Compound	Space group	Case	Functional	Result
SnNbCa₂O₆	I4/m, #87	-	r²SCAN	mean atomic volume 12.7 Å^3/atom
W₂N (ditungsten nitride)	P3̄1m, #162	on the lattice of Nb2N	PBEsol	average DOS within approximately ±0.2 eV of the Fermi level 0.581 states/eV per atom